{"compound": "FeMg30BaO32", "space_group": "P4/mmm", "method": "r²SCAN+U", "VBM offset between the two spin channels [eV]": 0.01, "opposite-spin CBM relative to the overall CBM [eV]": 0.05}